First-principles data

Calculations on a C atom (in a molecule with no bond to the surface; bonded to 3 H and C) of intact adsorbed SiMe3(OEt) on amorphous SiO2 with 4.1 OH per nm² (coverage 0.69 per nm²) with r2SCAN ΔSCF on r2SCAN+rVV10 geometries (remark: its lab check passed, but had no case like this; one small patch, and a learned potential made the glass; the surface is metastable, as it has a lower form) yield a C 1s binding energy (referenced to the vacuum level of the adsorbate-free surface, calibrated to one measured line) of 290.31 eV.
Calculations on an O atom (bonded to 2 Ga and 1 Zn; 2.95 Å from the defect) at an O vacancy holding two H (charge 0; as two H on metals; the missing O was bonded to 1 Ga and 2 Zn; nearest metals Zn at 1.7 Å, Ga at 2.2 Å, Zn at 2.6 Å, Zn at 3.3 Å and Ga at 3.7 Å) in InGaZnO₄ (amorphous, low density, 5.53 g/cm³) with r²SCAN (remark: such values missed their lab check; a learned potential made the glass; includes a lasting rearrangement of the glass) yield a NQCC C_Q for ¹⁷O of 5.52 MHz and an electric field gradient asymmetry parameter of 0.55.
Calculations on cyclo[C(CHCH₃)CHCHCHCHCH](ads) + O(ads) → cyclo[C(CHCH₂)CHCHCHCHCH](ads) + OH(ads) on Mo(111) with r2SCAN+rVV10//rev-vdW-DF2 (remark: the same calculation in rev-vdW-DF2 missed its lab check) yield an activation energy Ea (reference: reactants adsorbed separately) of 0.81 eV.
With RPBE//rev-vdW-DF2, we obtain for the C(C)CCHC(CC)CHCH ring adsorbed on Ru(0001) (remark: the same calculation in rev-vdW-DF2 missed its lab check) a formation energy with CH₄(g) and H₂(g) as reference states of 13.24 eV.
With r2SCAN+rVV10, we obtain for a freestanding (100)-oriented tetragonal HfO₂ (P42/nmc) thin film with a thickness of 12 cation layers (indices defined for lattice constants 3.6, 3.6, 5.2 Å, nothing adsorbed) (remark: not checked against measurements; it may have no barrier to the lower form; only metastable) a cation interlayer distance d_7,8, counted from the higher-vacuum-level face of 1.601 Å, a cation interlayer distance d_8,9, counted from the higher-vacuum-level face of 2.100 Å, a cation interlayer distance d_9,10, counted from the higher-vacuum-level face of 1.419 Å, a cation interlayer distance d_10,11, counted from the higher-vacuum-level face of 2.405 Å and a cation interlayer distance d_11,12, counted from the higher-vacuum-level face of 1.186 Å.
Calculations on interstitial Cl in a stack of amorphous Al₂O₃ between Mo(110) electrodes with 6.2 more O per nm² (2.2 angstrom from the electrode's outer atomic plane at interface no. 1, 8.9×10¹³ per square centimetre) with PBEsol (remark: one site in one model; includes another atom's leaving its site; not checked against measurements) yield an E_f(EF,electrode) relative to molecular Cl₂ of -1.46 eV.